Calculations on Ta2Nb2AsP7 (P1) with SCAN (remark: doubtful: it includes the strain energy of another functional's geometry) yield a mixing energy relative to TaNbAs4 and TaNbP4 in the Cm structure of 8.115 meV/atom.
Calculations on Ta2Nb2As3P5 (P1) with HISS yield a mixing energy relative to TaNbAs4 and TaNbP4 in the Cm structure of 17.37 meV/atom.